First-principles data

When Ge1 Pd6 Sr2 (P-3m1) is calculated with r2SCAN, the mean Bader charge (Sr) is 1.35 e, the mean Bader charge (Pd) is -0.50 e and the mean Bader charge (Ge) is 0.32 e.
When Ag1 Au12 Zn3 (P4/mmm) is calculated with r2SCAN, the mean Bader basin volume (Ag) is 15.2 Å³, the mean Bader basin volume (Au) is 18.3 Å³ and the mean Bader basin volume (Zn) is 11.6 Å³.